Calculated properties

Pb2TeS in #166 ([11-20] axis strained uniaxially by +2%) was studied in MACE-MPA-0 (machine-learned potential), where its cell volume per atom equals 31.5 Å³/atom. Within HSE06@PBE, InAl2As2Sb in #8 (with the lattice vectors of GaAl2As2Sb) is found to have a calculated bandgap of 1.67 eV.